Simulation summary

When the S_O-N_i complex in monoclinic HfO2 is calculated with HSE (remark: S_O–N_i(+5) can rearrange into a lower defect; S_O–N_i(+5) may not be converged; S_O–N_i can rearrange into a lower defect; N_i can rearrange into a lower defect; a level of S_O–N_i may be missing), the binding energy of the complex for S_O•• + N_i••• → (S_O–N_i)••••• (positive = bound) is 0.28 eV.
We ran HSE on P on Si's site next to interstitial H in α-quartz SiO2 (P3221) (remark: P_Si–H_i(+2) is lower with its parts further apart) and found that its binding energy of the complex for P_Si• + H_i• → (P_Si–H_i)•• (positive = bound) is -1.70 eV.